We ran transition-state theory on rev-vdW-DF2//r²SCAN+rVV10 on the etch step (*Ge)2(*GeCl)SiCl → the surface without it + SiCl2(g) (SiCl2 leaving, with its neighbour's Cl; Ge in place of three of the site's Si neighbours) on (2×1)-reconstructed Si(100) carrying one Cl on every dimer atom (1.18 nm^2 surface supercell) (remark: r2SCAN+rVV10 missed its lab check on barriers; for the first to leave a perfect terrace; the products lie above the transition state) and found that its log10 of the first-order rate constant k (s⁻¹) for crossing the barrier at 25 °C is -37.2, its log10 of the first-order rate constant k (s⁻¹) for crossing the barrier at 250 °C is -14.9 and its log10 of the first-order rate constant k (s⁻¹) for crossing the barrier at 600 °C is -3.0.

When the reaction H* + H* → H2(g) (recombinative desorption) at neighbouring atoms of two dimers in one row (Si-H and Si-H) on H-covered Si(001)-2×1, with one Ge atom just under the site (2.36 nm² cell) is calculated with transition-state theory on r²SCAN+rVV10 (remark: this method missed its lab check on barriers), the base-10 logarithm of the barrier-crossing rate constant in s⁻¹ at 400 °C is -3.0, the base-10 logarithm of the barrier-crossing rate constant in s⁻¹ at 600 °C is 1.0, the base-10 logarithm of the barrier-crossing rate constant in s⁻¹ at 800 °C is 3.5 and the base-10 logarithm of the barrier-crossing rate constant in s⁻¹ at 1000 °C is 5.2.

We ran transition-state theory on rev-vdW-DF2//r²SCAN+rVV10 on the etch step (*O)2TiF2 + HF(g) + H2O(g) → (*O)TiF3 + *OH + H2O(g) (HF breaking the Ti-O back bond, with H2O as the proton's relay; once the site has reacted with 1 HF; Ti in place of the reacting Si atom; the site also has a dative bond to *OH) on α-cristobalite SiO2(101) at a single-silanol coverage of 4.9 groups/nm² (supercell cross-section 1.63 nm²) (remark: r2SCAN+rVV10 missed its lab check on barriers; the products lie above the transition state) and found that its log₁₀[k(25 °C)/s⁻¹] for reaction from the adsorbed complex is 1.9, its log₁₀[k(250 °C)/s⁻¹] for reaction from the adsorbed complex is 7.1 and its log₁₀[k(600 °C)/s⁻¹] for reaction from the adsorbed complex is 9.8.